Computed values

[HSE06+D3(BJ)] Sc2B in P-3m1, #164: lowest optical phonon at the zone centre (negative if imaginary) = 209.5 cm⁻¹
[DFT (PBEsol)] Ni2InSb in P-6m2, #187: elastic constant C13 = 91.74 GPa, elastic constant C33 = 194.4 GPa, elastic constant C44 = 80.36 GPa, Drude plasma energy (mean over directions) = 6.311 eV, Drude plasma energy (in the basal plane) = 7.155 eV, Drude plasma energy (along c) = 4.134 eV
[DFT (PBEsol)] CoFeO3 in R3c, #161, using the TiFeO3 cell parameters: calculated band gap = 0.30 eV
[mTASK] Hf2As3S in P4mm, #99: density of states within about 0.2 eV of the Fermi level = 0.153 states/eV per atom
[SCAN] Sc2RhPd in Fm-3m, #225: density of states within about 0.2 eV of the Fermi level = 0.503 states/eV per atom, mean Fermi velocity = 6.541 10⁵ m/s
[DFT (PBEsol)] Ti3Pd5 in P4/mmm, #123, (001)-plane biaxial strain: -1.5%: calculated band gap = 0.00 eV
[DFT (PBEsol)] Cs3SO4F in P-43m, #215: shear modulus (Hill average) = 12.02 GPa, Young's modulus (Hill average) = 31.36 GPa, elastic constant C11 = 42.65 GPa, elastic constant C12 = 18.82 GPa, elastic constant C44 = 12.09 GPa
[HSE12s] MnPtNi4 in Cmmm, #65, +1.5% strain applied along the [100] axis: calculated band gap = 0.00 eV
[DFT (PBEsol)] HfNbN2 in P-6m2, 1 + 1 superlattice: resistivity from phonons at 300 K (in the basal plane) = 32.67 μΩ cm, resistivity from phonons at 300 K (along c) = 15.38 μΩ cm, electron-phonon coupling constant λ = 0.440, electrons' mean free path at 300 K = 6.081 nm
[DFT (r2SCAN)] BiGa2Al3As6 in P3m1 (remark: without LO-TO splitting): top optical phonon = 357 cm-1
[DFT (PBEsol)] MnNi2SnN in P4/mmm, #123 (remark: doubtful: the cell and its end members may not have kept one structure): energy of mixing from Mn3SnN and Ni3SnN in the Pm-3m structure = -34.20 meV/atom
[DFT (PBEsol)] YZn2Al3 in P6/mmm, #191: volume = 17.7 Å³/atom